| crystal | symmetry | case | method | result |
|---|---|---|---|---|
| NbWSSe3 | Pmn2_1 | 2D sheet, 1-layer slab | optB88-vdW | DOS within ~0.2 eV of EF 0.471 states/eV per atom |
| Pt7Ni2 | - | (11-20) slab, ~7 Å thick ({211} of the parent cubic lattice), outermost Pt replaced by Ir | DFT-LDA | DOS within ~0.2 eV of EF 1.719 states/eV per atom; spin polarization ratio near the Fermi energy -21.76 %; largest local spin magnetic moment μ_spin 0.764 μ_B |
| HfTiNbSn | P4mm | (110) facet, 9.9 Å thick film | r2SCAN meta-GGA | DOS within ~0.2 eV of EF 0.959 states/eV per atom |
| Nb11Mo | Cmmm | (010) facet, 13.8 Å thick film | GGA-PBEsol | DOS within ~0.2 eV of EF 1.308 states/eV per atom |
| Sc4NS | C2/m | (010) surface, 8.4 Å film | DFT-LDA | DOS within ~0.2 eV of EF 1.050 states/eV per atom |
| ordered Hf0.4Zr0.6C | C2/m | (100) facet, 19.0 Å thick film | HISS | DOS within ~0.2 eV of EF 0.214 states/eV per atom |
| YRhPO | P4/nmm | - | GGA-PBEsol | DOS within ~0.2 eV of EF 0.474 states/eV per atom |
| Fe4Pd4Ni | I4/mmm | - | r2SCAN meta-GGA | DOS within ~0.2 eV of EF 0.864 states/eV per atom; spin polarization ratio near the Fermi energy -71.17 %; largest local spin magnetic moment μ_spin 3.114 μ_B |